compound & symmetry & theory & imaginary part of the interband dielectric function at 3 eV & imaginary part of the interband dielectric function at 5 eV \\
\hline
ordered MnFeCoGa₀.₅Al₀.₅ & P4̄m2, no. 115 & r²SCAN & 19 & 8.1 \\